## In-Ga-O in the amorphous phase (In:Ga at. ratio 3:1), O atom (of those within 4 Å) whose 1s level changes most at an O vacancy (charge 0)
LAK with a full core hole on r²SCAN geometries results
remark: such values missed their lab check; a learned potential made the glass; some sites may ionize in a larger cell; some sites aren't minima in HSE06; some sites include a lasting rearrangement of the glass
average shift in the center of gravity of the O K-edge absorption relative to the same atom without the defect (3 sites with 3 In and 1 Ga nearest neighbors): -0.04 eV
shift of the O K-edge absorption centroid relative to the same atom without the defect, mean over the 5 sites bonded to 4 In: -0.12 eV
average shift in the center of gravity of the O K-edge absorption relative to the same atom without the defect (3 sites with 1 In and 2 Ga nearest neighbors): 0.02 eV

## cubic zinc sulphide, H-vacancy pair (H<sub>i</sub>–V<sub>S</sub>), charge -1, C2v symmetry, atom: the defect's H, with 2 Zn as neighbours
DFT-r2SCAN results
remark: the cell may be too small
Zn–H–Zn bond angle: 166 deg

## In-Ga-Zn oxide (amorphous, 1:3:6 metal atomic ratio), Zn atom (neighbours O at 1.97, 1.98, 2.07, 2.23 and 2.29 Å; nearest metal Zn at 2.88 Å; 2.5 Å from the defect) at interstitial H (charge +1; as a hydroxyl; nearest metals Zn at 2.3 Å, Zn at 2.4 Å, Zn at 2.5 Å, Ga at 2.8 Å and Zn at 2.8 Å)
LAK on r²SCAN geometries results
remark: such values missed their lab check; a learned potential made the glass
electric quadrupole interaction constant C_Q(⁶⁷Zn): -26.3 MHz
EFG asymmetry parameter η: 0.18

## reaction Zr(MeCp)2* + H* → Zr(MeCp)* + MeCpH* on Al-terminated D023-ZrAl3(110), MeCpH: 1-methylcyclopentadiene
optB88-vdW//rev-vdW-DF2 results
remark: this method puts whole depositions too far uphill
ΔE<sub>rxn</sub> (species adsorbed separately): -0.16 eV

## Al<sub>2</sub>O<sub>3</sub> on (001)-oriented Si, O atom (bonded to 2 Al at 1.69 to 1.71 Å with an angle of 121°; 3.2 Å from the defect's centre; 2.4 Å into the amorphous Al2O3 from the interface) at a Si dangling bond (backed by two Si and one O) (charge 0; spin moment 1 μB; 0.6 Å into the Si from the interface) in a stack
r²SCAN ΔSCF on HSE06 geometries results
remark: atoms' shifts narrowly missed their lab check; one small model of the interface; the mean of any spin-split line
ΔE<sub>B</sub>(O 1s) relative to the same atom in the defect-free system: -0.09 eV

## β-gallium(III) oxide, Li-N pair (Li<sub>i</sub>–N<sub>O</sub>), charge +1, spin 1/2, on the O site with 3 Ga at a mean 1.87 Å, about C1 symmetry, nucleus: Li with 4 O at 1.74 to 2.22 Å and 2 Ga at 2.30 to 2.36 Å, part of the defect, 4.63 Å from the atom with the most spin
DFT-HSE06 results
contact hyperfine coupling to the lithium-7 nucleus: 0.22 MHz
axial component b of the ⁷Li hyperfine tensor (A∥ = A<sub>iso</sub> + 2b): 0.32 MHz
quadrupole coupling constant χ(⁷Li): -0.42 MHz
EFG asymmetry parameter η: 0.03
spin-up minus spin-down electron count in the atom's Voronoi cell: 0.000 electrons

## clean (110) surface of Ta, reaction AlMe3 → AlMe2* + Me* (dissociative adsorption), 1.23 nm² cell
RPBE//r²SCAN+rVV10 results
remark: not checked against measurements
adsorption energy before reaction (negative if bound): -0.78 eV
E<sub>rxn</sub> (product vs. separated reactants): -1.34 eV
best-site reaction energy, separated reactants to product (best of the sites found): -1.44 eV

## cyclopentadienyl complex Al(CH<sub>3</sub>CH(CH<sub>2</sub>)CH<sub>3</sub>)2Cp adsorbed on the Al-terminated (10-11) surface of Ni<sub>2</sub>Al<sub>3</sub>
rev-vdW-DF2 results
remark: an adsorbate's ring lies on the surface, and has nearly left its metal
vibrational zero-point energy change accompanying adsorption: -0.08 eV
net atoms-in-molecules (AIM) charge of the adsorbate: -1.90 e
work function change upon adsorption at one adsorbate per 1.93 nm²: -0.13 eV
largest harmonic frequency of the adsorbed species: 3095 cm^-1

## zircon-type hafnium orthosilicate, N substitutional on O (N<sub>O</sub>), net spin 1 μB at charge +4 and 2 μB at charge +3
DD-r²SCAN results
remark: it has rearranged away from the named sites; the same atoms are lower as another defect; one charge is never the lowest (negative U); the spin is unsure; one vibration describes it poorly; such values missed their lab check
effective harmonic phonon energy of the q = +4 potential energy curve in the +4/+3 configuration coordinate diagram: 63 meV
HR factor, q = +3, starting at the q = +4 geometry: 7.9
effective harmonic phonon energy of the q = +3 potential energy curve in the +4/+3 configuration coordinate diagram: 55 meV
PL band width W(0 K) for electron capture by the +4 state: 0.42 eV

## N impurity in the coherent twin boundary (Σ3 [1-10](111) symmetric tilt) of FCC Ir, interstitial, 3.12 solute atoms per nm²
PBEsol + Landauer transport results
remark: the same calculation in r2SCAN missed its lab check on pure metals' clean boundaries; may not be converged
solute-induced increase in specific grain boundary resistance: 0.218 fΩ m²
areal resistance: 0.315 fΩ m²
average probability of electron reflection: 37.6 %
conductance per area from the Landauer formula: 1.194 ×10¹⁵ S/m²

## In-Ga-Zn oxide (amorphous, 1:4:1 metal atomic ratio), Ga atom (neighbours O at 1.85, 1.89 and 1.93 Å; H at 1.55 Å; nearest metal Zn at 3.10 Å; 1.55 Å from the defect) at an O vacancy holding two H (charge 0; as two H on metals; the missing O was bonded to 2 Ga and 1 Zn; nearest metals Ga at 1.8 Å, Ga at 2.4 Å, Zn at 2.6 Å, Ga at 3.0 Å and Ga at 3.6 Å)
r²SCAN ΔSCF results
remark: not checked against measurements; a learned potential made the glass; includes a lasting rearrangement of the glass
E<sub>B</sub>(Ga 2p) − ⟨E<sub>B</sub>(Ga 2p, defect-free film)⟩: 0.00 eV

## wurtzite gallium(III) nitride, Sc-Mn pair (Sc<sub>Ga</sub>–Mn<sub>Ga</sub>), charge +2, spin 1, about Cs symmetry, nucleus: Ga with 4 N at 1.92 to 2.04 Å, 3.18 Å from the atom with the most spin, mean of 2 alike
DFT-HSE06 results
remark: the isotropic part lacks core polarization
isotropic hyperfine parameter a(⁶⁹Ga): 25.0 MHz
b(⁶⁹Ga) (axial hf term, A∥ = a + 2b): 1.98 MHz